First-principles data

Q: What does HSE06 give for the (11-20) surface of Co3PtNi2 [P3m1] (7.7 Å film)?
A: The calculated band gap is 0.00 eV.

Q: What does r2SCAN give for the (11-20) face of trigonal In2GaN3 (indium gallium nitride) [P-3m1, trigonal] (9.6 Å thick film)?
A: The calculated band gap is 0.00 eV.

Q: What does MACE-MPA-0 (machine-learned potential) give for an Ag dopant on a Pd site (14-fold site) in tetragonal Sc-Ir-Pd compound Sc4IrPd3 [P4/mmm, tetragonal] (site fraction 1/12)?
A: The substitution energy is 1.31 eV.

Q: What does PBEsol give for the (100) face of orthorhombic BaS3 (barium sulfide) [Aea2, orthorhombic] (6.8 Å thick film)?
A: The surface energy is 0.28 J/m².

Task: estimate the BLYP result for an ultrathin sheet of GaSe (gallium selenide).
Answer: ionization potential 5.56 eV

Task: estimate the vdW-DF3-opt2 result for the (010) face of monoclinic Al2Si2O7 [C2/m, monoclinic] (12.2 Å thick film).
Answer: calculated band gap 4.45 eV

Task: estimate the PBEsol result for a neutral Sn vacancy defect in tetragonal BaNi2Sn2O7 (barium nickel tin oxide) [I4/mmm, tetragonal] (24-atom simulation cell) (remark: not the ground state).
Answer: mean outward shift of the defect site's first shell of neighbours 0.041 Å and largest shift of a host atom 0.628 Å

Task: estimate the HSE06 result for monoclinic Hf3ZrO8 (hafnium zirconium oxide) [Pm, monoclinic].
Answer: calculated widest gap near the Fermi level 4.812 eV and calculated gap between filled and empty levels 4.812 eV